DFT (LDA) predicts that cubic perovskite strontium stannate (at 8 GPa) has an electron effective mass of 0.23 m_e.

SCAN predicts that rhombohedral PbCdSTe [R3m] has an electron effective mass of 0.19 m_e.

PBE+D3(BJ) gives In3Ga3P4As2 [Cm] an electron effective mass of 0.03 m_e.

DFT (LDA) gives monoclinic Mg4Zn3O7 [Cm] (+1.5% uniaxial strain parallel to [001]) an electron effective mass of 0.28 m_e.

DFT-PBEsol predicts that o-hafnia [Pca2_1] (+3% [100]/[010] shear strain) has an electron effective mass of 1.80 m_e.

DFT-PBE predicts that PbZnSeTe [R3m] has an electron effective mass of 0.46 m_e.

vdW-DF-C09 gives orthorhombic HfF2I2 [Cmmm] an electron effective mass of 1.10 m_e.

optB88-vdW gives rhombohedral Li2GeMoO6 [R-3] (at 6 GPa) (remark: doubtful) an electron effective mass of 1.56 m_e.

GFN1-xTB (tight binding) gives a nanosheet of W2MoS3Se3 (+1% in-plane biaxial strain) an electron effective mass of 0.51 m_e.

DFT-PBEsol predicts that rhombohedral BaSrZr2O6 [R3m] ((0001) biaxial strain, ε∥ = +2.25%, ε⊥ = 0) has an electron effective mass of 0.74 m_e.

DFT-PBEsol predicts that monoclinic SnWO5 [Pm] (-0.75% (001) biaxial strain) (remark: doubtful) has an electron effective mass of 0.48 m_e.

DFT (LDA) gives Sn2ZrTiO6 [Pmm2] (+3% uniaxial strain along [001], other dimensions held) an electron effective mass of 0.34 m_e.

DFT (LDA) gives Sn2Ge2Se3Te [Pm] (+1.6% uniaxial strain along [010]) an electron effective mass of 0.17 m_e.

DFT (LDA) gives orthorhombic ZrGeO4 (zirconium germanate) [Pmn2_1] an electron effective mass of 0.41 m_e.

DFT-PBE predicts that tetragonal NaAlSi2N4 [I-4] has an electron effective mass of 0.76 m_e.

DFT (r2SCAN) gives GaAlP2 [R3m] (on the lattice of GaAlAs2) an electron effective mass of 0.13 m_e.

DFT-PBE predicts that orthorhombic GeSiO4 [Cmmm] has an electron effective mass of 0.31 m_e.

DFT-PBEsol predicts that rhombohedral Mg3ZnSi2O8 [R-3m] (+0.8% (0001) biaxial strain) has an electron effective mass of 0.33 m_e.

PBE+D3(BJ) predicts that 3R-gallium(II) selenide (-2% (0001) biaxial strain) has an electron effective mass of 0.30 m_e. As measured, unstrained GaSe (phase not stated) has an electron mass of 1.6 m_e (along c).

DFT-PBE gives HfZrO4 [Pc] (at 3 GPa) an electron effective mass of 1.46 m_e.

DFT-PBE predicts that MgCd2SSe2 [Imm2] has an electron effective mass of 0.13 m_e.

DFT-PBE predicts that Y3Sc4GaN8 [Pm] has an electron effective mass of 0.24 m_e.

DFT-PBE gives hexagonal LuAlO3 (LuAP) [P6_3/mmc] an electron effective mass of 0.37 m_e.

DFT-PBE predicts that tetragonal LiCr2InF8 [I422] has an electron effective mass of 0.73 m_e.

DFT-PBE gives triclinic NaAuO2 (sodium aurate) [P-1] (in the unit cell of NaMnO2) an electron effective mass of 0.68 m_e.

DFT-PBE gives tetragonal BaAl2HfO6 [P4/mmm] an electron effective mass of 0.54 m_e.

DFT (r2SCAN) predicts that tetragonal GaBP2 [P-4m2] has an electron effective mass of 0.26 m_e.

DFT-PBEsol predicts that HfZrSn2O8 [P422] has an electron effective mass of 0.44 m_e.

revTPSS predicts that alpha-NaFeO2-type LiInSe2 [R-3m] (on the lattice of LiGdSe2) has an electron effective mass of 0.39 m_e.

DFT-PBEsol gives tetragonal SrPbTi2O6 [P4/mmm] (+2% (001) biaxial strain) an electron effective mass of 0.63 m_e.

DFT-PBE gives orthorhombic CaPbTi2O6 [Pmm2] (remark: doubtful) an electron effective mass of 0.98 m_e.

DFT-PBEsol gives SrHfO2 [R3m] (remark: doubtful) an electron effective mass of 0.89 m_e.